{"formula": "gas-phase dissociative ionization e⁻ + InMe(OH)2 → In(OH)2 + CH3⁺ + 2 e⁻", "xc": "r2SCAN-D4//ωB97X-D3(BJ)", "remark": "not checked against measurements", "thermodynamic energy threshold E_thr at 0 K [eV]": 12.49}
{"formula": "gas-phase dissociative electron attachment e⁻ + AlBr3(NCMe) → AlBr3⁻ + MeCN", "case": "NCMe: acetonitrile", "xc": "CCSD(T)//ωB97X-D3(BJ)", "remark": "not checked against measurements", "thermodynamic energy threshold E_thr at 0 K [eV]": -0.34}
{"formula": "gas-phase dissociative electron attachment e⁻ + Co(NMe2) → Co⁻ + NMe2", "xc": "r2SCAN-D4//ωB97X-D3(BJ)", "remark": "not checked against measurements; a ground state's spin is unsure", "thermodynamic energy threshold E_thr at 0 K [eV]": 1.37}
{"formula": "ion-pair production in the gas phase (e + TiCl3Br → TiCl3⁺ + Br⁻ + e)", "xc": "CCSD(T)//ωB97X-D3(BJ)", "remark": "not checked against measurements; some of this molecule's thresholds have a large triples correction", "thermodynamic energy threshold E_thr at 0 K [eV]": 8.89}
{"formula": "gas-phase dissociative electron attachment e⁻ + SnEt2Cl2 → SnEt2Cl⁻ + Cl", "xc": "r2SCAN-D4//ωB97X-D3(BJ)", "remark": "not checked against measurements", "thermodynamic energy threshold E_thr at 0 K [eV]": 1.81}
{"formula": "the gas-phase ion-pair formation e⁻ + GaMe3(PMe3) → GaMe2(PMe3)⁺ + CH3⁻ + e⁻", "xc": "r2SCAN-D4//ωB97X-D3(BJ)", "remark": "not checked against measurements", "thermodynamic energy threshold E_thr at 0 K [eV]": 7.81}
{"formula": "dissociative electron attachment to gas-phase SiCl3(OSiH3) yielding SiCl2(OSiH3)⁻ + Cl", "xc": "ωB97M-V//ωB97X-D3(BJ)", "remark": "not checked against measurements", "thermodynamic energy threshold E_thr at 0 K [eV]": 2.09}
{"formula": "the gas-phase dissociative ionization e⁻ + Si(NH2)(OMe)2 → Si(NH2)(OMe)⁺ + OCH3 + 2 e⁻", "xc": "B2GP-PLYP-D3(BJ)//ωB97X-D3(BJ)", "remark": "not checked against measurements", "thermodynamic energy threshold E_thr at 0 K [eV]": 11.05}
{"formula": "electron-induced ion-pair dissociation of gaseous MoCl5(SH) into Cl⁻ and a weakly bound MoCl4(SH)⁺ complex", "xc": "ωB97M-V//ωB97X-D3(BJ)", "remark": "not checked against measurements", "thermodynamic energy threshold E_thr at 0 K [eV]": 5.54}
{"formula": "ion-pair production in the gas phase (e + SiOBr → SiO⁺ + Br⁻ + e)", "xc": "PBE0-D3(BJ)//ωB97X-D3(BJ)", "remark": "not checked against measurements", "thermodynamic energy threshold E_thr at 0 K [eV]": 9.60}
{"formula": "the gas-phase ion-pair formation e⁻ + AlMe3(py) → AlMe3⁻ + pyridine⁺ + e⁻", "case": "py: pyridine", "xc": "ωB97M-V//ωB97X-D3(BJ)", "remark": "not checked against measurements", "thermodynamic energy threshold E_thr at 0 K [eV]": 10.39}
{"formula": "gas-phase dissociative ionization e⁻ + GaH3(SMe2) → GaH3 + Me2S⁺ + 2 e⁻", "xc": "r2SCAN-D4//ωB97X-D3(BJ)", "remark": "not checked against measurements", "thermodynamic energy threshold E_thr at 0 K [eV]": 9.22}